DFT results

compound  space group  case  method  result
Ba$_{4}$Si$_{2}$Te$_{7}$S  Pm, no. 6  -  DFT-LDA  directionally averaged hole effective mass (harmonic mean) 0.935 m_0
TiIrSi  Pnma  W substituting for Ti, 1 in 8  PET-OMat-S (machine-learned potential)  energy of substitution 1.7 eV